First-principles data

When interstitial B in HfSiO4 (space group I41/amd) is calculated with HSE06 hybrid DFT (remark: a lower state may be missing; this method missed its lab check), the highest stable charge state is 3 e and the lowest charge state that is stable is -3 e.
We ran r2SCAN with HSE06 band edges on Fe replacing B (FeB) in zinc-blende boron monophosphide (space group F-43m) (remark: this method missed its lab check) and found that its highest stable charge state is 1 e and its lowest charge state that is stable is -1 e.
We ran HSE06 hybrid DFT on Cl replacing O (ClO) in tetragonal tin(II) oxide (remark: a further charge may be stable; this method missed its lab check) and found that its highest stable charge state is 1 e and its lowest charge state that is stable is 0.00 e.
When interstitial C (C_i) in ZB gallium monoarsenide is calculated with HSE06 hybrid DFT (remark: a lower state may be missing; this method missed its lab check), the highest stable charge state is 1 e and the lowest charge state that is stable is -1 e.
We ran DD-RSH-CAM on interstitial Cl in 2H-WS2 (space group P63/mmc) (remark: a lower state may be missing; this method missed its lab check) and found that its highest stable charge state is 1 e and its lowest charge state that is stable is -1 e.
We ran r2SCAN with HSE06 band edges on interstitial N in zinc-blende AlAs (space group F-43m) (remark: a lower state may be missing) and found that its highest stable charge state is 1 e and its lowest charge state that is stable is -3 e.
We ran r2SCAN+rVV10 with HSE06 band edges on Ta replacing Ge (TaGe) in α-germanium(II) selenide (space group Pnma) (remark: a further charge may be stable) and found that its highest stable charge state is 3 e.
When interstitial Cu (Cu_i) in hexagonal molybdenum(IV) telluride is calculated with HSE06 hybrid DFT (remark: a lower state may be missing; this method missed its lab check), the highest stable charge state is 1 e and the lowest charge state that is stable is 0.00 e.
When In replacing Ba (InBa) in tetragonal barium titanium oxide (space group P4mm) is calculated with r2SCAN with HSE06 band edges (remark: the perfect host is probably unstable at 0 K; this method missed its lab check), the highest stable charge state is 1 e and the lowest charge state that is stable is -1 e.
We ran DD-RSH-CAM on C on Al's site in Al7BN8 (space group Cm) (an ordered alloy, on the 4b site with 4 N neighbours at a mean 1.90 Å) (remark: this method missed its lab check) and found that its highest stable charge state is 1 e and its lowest charge state that is stable is -1 e.
We ran dielectric-dependent range-separated hybrid r2SCAN on an interstitial atom of W sitting inside the free-standing Janus 2H-WSSe monolayer (remark: a further charge may be stable) and found that its most positive stable charge state is 1 e and its stable charge state, min. is -2 e.
When P replacing O (PO) in ferroelectric lithium metaniobate (space group R3c) is calculated with HSE06 hybrid DFT (remark: a further charge may be stable; not checked against measurements), the highest stable charge state is 5 e and the lowest charge state that is stable is -1 e.
When Na on Al's site in CuAu-ordered GaAlAs2 (space group P-4m2) (an ordered alloy) is calculated with HSE06 hybrid DFT (remark: a further charge may be stable), the highest stable charge state is 0.00 e and the lowest charge state that is stable is -2 e.
When Ti replacing Ta (TiTa) in B-tantalum(V) oxide is calculated with r2SCAN with HSE06 band edges (remark: a further charge may be stable; this method missed its lab check), the highest stable charge state is -1 e and the lowest charge state that is stable is -2 e.
We ran HSE06 hybrid DFT on Si on Al's site in zinc-blende AlP (space group F-43m) (remark: a further charge may be stable; this method missed its lab check) and found that its highest stable charge state is 1 e and its lowest charge state that is stable is 0.00 e.
When Li on Cd's site in zinc-blende CdS (space group F-43m) is calculated with r2SCAN with HSE06 band edges (remark: a further charge may be stable; this method missed its lab check), the highest stable charge state is 1 e and the lowest charge state that is stable is -1 e.
When interstitial Li (Li_i) in alpha-germanium is calculated with r2SCAN with HSE06 band edges (remark: a lower state may be missing; this method missed its lab check), the highest stable charge state is 1 e and the lowest charge state that is stable is 0.00 e.
When Ti replacing C (TiC) in 3C-carborundum is calculated with HSE06 hybrid DFT (remark: a charge may not be stable; this method missed its lab check), the highest stable charge state is 3 e.
When Si replacing N (SiN) in hexagonal indium mononitride is calculated with r2SCAN with HSE06 band edges (remark: a further charge may be stable; this method missed its lab check), the highest stable charge state is 4 e and the lowest charge state that is stable is 3 e.
We ran DD-RSH-CAM on an Er substitutional on B in h-boron nitride (remark: a charge may not be stable) and found that its highest stable charge state is 2 e.
When S on a lattice site (SC) in diamond (carbon) is calculated with HSE06 hybrid DFT, the highest stable charge state is 2 e and the lowest charge state that is stable is -1 e.
When Si replacing Zr (SiZr) in hafnium zirconate (space group P-1) (an ordered alloy) is calculated with DD-RSH-CAM (remark: the carriers may be the host's own; a charge may not be stable), the highest stable charge state is 4 e.
When Ga replacing Ge (GaGe) in rutile germanium oxide (space group P4_2/mnm) is calculated with r2SCAN with HSE06 band edges (remark: a further charge may be stable; this method missed its lab check), the highest stable charge state is 0.00 e and the lowest charge state that is stable is -1 e.
We ran r2SCAN with HSE06 band edges on Si replacing Ga (SiGa) in GaAl7N8 (space group Cm) (an ordered alloy) (remark: this method missed its lab check) and found that its highest stable charge state is 1 e and its lowest charge state that is stable is 0.00 e.